Computed values

tetragonal Rh2PtIn (space group I4/mmm, #139), neutral indium-site vacancy, supercell of 32 atoms by r²SCAN+SOC => density of states within about 0.4 eV of the Fermi level 1.046 states/eV per atom
orthorhombic LaRh2Si2 (space group Fmmm, #69) by HSE06 hybrid DFT => density of states within about 0.4 eV of the Fermi level 0.343 states/eV per atom
La4SnSbSe2 (space group P2/m), neutral Sn-on-Se antisite (site 2 of 2), 32-atom cell by GGA-PBEsol => density of states within about 0.4 eV of the Fermi level 0.388 states/eV per atom
fcc palladium by HSE06 hybrid DFT => density of states within about 0.4 eV of the Fermi level 1.414 states/eV per atom
rhombohedral Ir2CoGa4 (space group R-3m, #166), neutral iridium-on-cobalt antisite, supercell of 28 atoms by GGA-PBEsol => density of states within about 0.4 eV of the Fermi level 0.527 states/eV per atom
tetragonal MgGa2Al2 (space group I4/mmm, #139) by r2SCAN meta-GGA (remark: doubtful) => density of states within about 0.4 eV of the Fermi level 0.252 states/eV per atom
Y4PdAg2Ga (space group R-3m), In substituting for Ga, 1 in 4 by r2SCAN meta-GGA => density of states within about 0.4 eV of the Fermi level 0.610 states/eV per atom
V6FeIr (space group Pm-3), neutral N interstitial, 32-atom cell by r2SCAN meta-GGA => density of states within about 0.4 eV of the Fermi level 0.746 states/eV per atom
tetragonal W3Mo3Pt2 (space group P4mm, #99), gallium at the platinum position (next to 4 Mo and 8 W), substitution level 1/8 by rMS-RPBEl => density of states within about 0.4 eV of the Fermi level 0.724 states/eV per atom
Sr3NiAl3Ge2 (space group P-62m) by HISS => density of states within about 0.4 eV of the Fermi level 0.348 states/eV per atom, shear modulus (Hill average) 40.39 GPa, Young's modulus (Hill average) 98.56 GPa, elastic constant C11 93.13 GPa, elastic constant C12 33.40 GPa, elastic constant C13 39.63 GPa
tetragonal Fe9Pt2Ni (space group P4/mmm, #123), neutral iron-on-platinum antisite, supercell of 48 atoms by GGA-PBEsol => density of states within about 0.4 eV of the Fermi level 1.206 states/eV per atom, spin polarisation near the Fermi level -29.79 %, net spin moment of the cell 100.8 μB, largest spin moment on one atom 2.670 μB
tetragonal VAu (space group P4/nmm, #129), neutral oxygen at an interstitial site, supercell of 32 atoms by HSE06 hybrid DFT => density of states within about 0.4 eV of the Fermi level 0.576 states/eV per atom
tetragonal Ba2IrO4 (space group I4/mmm, #139), cesium at the barium position, doped with 10% cesium by r²SCAN+D3(BJ)-ATM => density of states within about 0.4 eV of the Fermi level 0.489 states/eV per atom
tetragonal Zn3GeSb4 (space group I-42m, #121) by r2SCAN meta-GGA => density of states within about 0.4 eV of the Fermi level 0.455 states/eV per atom
Sr3Ru2O7 (space group Ccce), Sb substituting for Ru, 1 in 8 by GGA-PBEsol => density of states within about 0.4 eV of the Fermi level 0.402 states/eV per atom, spin polarisation near the Fermi level -24.65 %, net spin moment of the cell 11.66 μB, largest spin moment on one atom 1.027 μB
tetragonal Ir4NiCuGa2 (space group P4/mmm, #123), neutral nickel-on-gallium antisite (site 2 of 2), supercell of 32 atoms by MVS => density of states within about 0.4 eV of the Fermi level 0.657 states/eV per atom, spin polarisation near the Fermi level -34.18 %, net spin moment of the cell 10.2 μB, largest spin moment on one atom 1.030 μB
tetragonal Mo3B2 (space group P4/mbm, #127), magnesium at the molybdenum position (6-fold site), doped with 16.7% magnesium by LAK => density of states within about 0.4 eV of the Fermi level 0.308 states/eV per atom
cubic Nb6NiAu (space group Pm-3, #200), cobalt at the nickel position, substitution level 1/4 by AM05 => density of states within about 0.4 eV of the Fermi level 1.174 states/eV per atom
hexagonal MgRuO3 (space group P6_322, #182) by LDA+SOC => density of states within about 0.4 eV of the Fermi level 0.563 states/eV per atom
tetragonal Y2Pd5Si2 (space group P4/mmm, #123), neutral yttrium-site vacancy (12-fold site), supercell of 36 atoms by r²SCAN+SOC => density of states within about 0.4 eV of the Fermi level 0.431 states/eV per atom
monoclinic TiMo2Al8 (space group Cm, #8) by TPSS => density of states within about 0.4 eV of the Fermi level 0.443 states/eV per atom
cubic InAu3 (space group Fm-3m, #225) by WC => density of states within about 0.4 eV of the Fermi level 0.286 states/eV per atom
tetragonal dihafnium silicide (space group I4/mcm, #140), tungsten at the hafnium position, substitution level 1/16 by GGA-PBEsol => density of states within about 0.4 eV of the Fermi level 0.435 states/eV per atom
Hf2TlC (space group P63/mmc), In substituting for Tl, 1 in 8 by r²SCAN+SOC => density of states within about 0.4 eV of the Fermi level 0.253 states/eV per atom